[r2SCAN] Hf2TiMnAl3 (P6mm), -2% uniaxial strain along [11-20] (remark: doubtful): average volume per atom = 17.1 Å3/atom
[PBEsol] Y2PdTe (No. 166): electron-phonon resistivity at 300 K = 62.6 uOhm cm
[PBEsol] Sn2Cd3S2Te3 (R-3m): calculated energy band gap = 0.00 eV
[LDA] Mo2TaW2N5 (P3m1): formation energy from the elements = -0.81 eV per atom
[BEEF-vdW] Ga2BiSbS4 (No. 3) (remark: doubtful: the cell and its end members may not have kept one structure): alloy formation enthalpy from the P2/c parent compounds GaBiS2 and GaSbS2 = -1.056 meV per atom
[MACE-MPA-0 (machine-learned potential)] HfMn2Cu2Zn (Imm2) (remark: doubtful: the cell and its end members may not have kept one structure): alloy formation enthalpy from the F-43m parent compounds HfCu4Zn and HfMn4Zn = 95.56 meV per atom
[rVV10] VMo2S3Se3 (P3m1): formation energy from the elements = -0.62 eV per atom
[HSE06] Rb3AgTe (No. 176): formation energy from the elements = -0.60 eV per atom
[WC] B1 HfC (remark: without LO-TO splitting): top zone-centre optical mode = 446 1/cm
[PBEsol] Ca2CdAl7 (No. 99): density of states within about 0.2 eV of the Fermi energy = 0.220 states/eV per atom, Voigt–Reuss–Hill shear modulus = 32.76 GPa, aggregate Young's modulus Y (VRH) = 83.00 GPa, c11 = 87.03 GPa, c12 = 44.77 GPa, c13 = 34.25 GPa
[B3PW91] Cd5PbS4Se2 (No. 156): calculated lowest direct band-gap energy E_dir = 2.178 eV
[HSE06] Fr2MnI2Cl4 (I4/mmm): electron effective mass m* = 0.68 m₀
[HSE06] NiZrO3 (R-3), +1% biaxial strain in the (10-10) plane: cell parameter along the c axis = 14.09 Å, ρ = 5.711 g/cm3, average nearest-neighbor distance = 2.038 Å, shortest O–neighbor distance in the first coordination shell = 2.018 Å, longest O bond length in the first coordination shell = 2.208 Å, strain component in the direction normal to (10-10) = -0.885 %
[PBEsol] TiNbCN (No. 119): formation energy from the elements = -1.21 eV per atom
[PBEsol] ordered Rb0.5Cs0.5CdAs (No. 164): Voigt–Reuss–Hill shear modulus = 17.31 GPa, aggregate Young's modulus Y (VRH) = 42.99 GPa, c11 = 75.78 GPa, c12 = 30.10 GPa, c13 = 8.56 GPa, c33 = 33.28 GPa
[WC] CaCuO2 (P4/mmm), +0.8% biaxial strain in the (110) plane: average volume per atom = 11.7 Å3/atom